Computed values

r²SCAN gives Cu4SnO5 (I4/m) an electronic density of states near the Fermi level (within about 0.2 eV) of 0.517 states/eV per atom.
r²SCAN gives Zr$_6$C (#162) an electronic density of states near the Fermi level (within about 0.2 eV) of 0.768 states/eV per atom.